Computed values

trigonal Al2Mo3Nb3C4 in P-3m1, Ti-for-Mo substitution (Ti_Mo) (6-fold site), 16.7% Ti
functional: rSCAN
DOS within ~0.4 eV of E_F: 0.417 states/eV per atom

ZnSiN2 in R3m
functional: LDA
elastic stiffness c13: 106.9 GPa
elastic stiffness c33: 403.1 GPa
elastic stiffness c44: 76.35 GPa